orthorhombic Y2TiO5, (001)-oriented surface, top layer O, then Y / r2SCAN / surface energy 1.40 J/m²
tetragonal Zr3Cu in P4/mmm, #123, (100)-oriented surface, top layer half a layer of Zr, then ZrCu / r2SCAN / surface energy 1.99 J/m²
rhombohedral BaSn2Sb2 in R-3m, #166, (0001)-oriented surface, top layer Sn, then Sb / r2SCAN+rVV10 / surface energy 0.35 J/m²
orthorhombic ScSn3 in Cmcm, #63, (001)-oriented surface, top layer ScSn3, then ScSn3 / r2SCAN / surface energy 0.77 J/m²
DyCu4Au in F-43m, (110) surface, ending in half a plane of Cu over DyCu2Au / r2SCAN / surface energy 1.66 J/m²
Co4Ga3Al in P4/mmm, (100) surface, ending in half a plane of Co over Ga3Al / r2SCAN / surface energy 2.45 J/m²
trigonal NiMn2O6 in P-31m, #162, (0001)-oriented surface, top layer half a layer of Ni, then 3 O / r2SCAN / surface energy 0.99 J/m²
trigonal Rb2PtC2 in P-3m1, #164, (11-20)-oriented surface, top layer Rb2PtC2, then Rb2PtC2 / r2SCAN / surface energy 0.38 J/m²
B20 RuGe in P2_13, #198, (110)-oriented surface, top layer Ge, then RuGe / r2SCAN / surface energy 1.80 J/m²
α-Mg2C3, (110)-oriented surface, top layer Mg, then C / r2SCAN / surface energy 0.98 J/m²
orthorhombic BaAl2Se4 in Cccm, #66, (011)-oriented surface, top layer 2 Se, then BaAl2 / r2SCAN+rVV10 / surface energy 0.35 J/m²
monoclinic Ag2AlF6 in P2_1/c, #14, (010)-oriented surface, top layer half a layer of F, then F, F, Ag, Al, Ag, F, F, 2 F and F / r2SCAN / surface energy 0.29 J/m²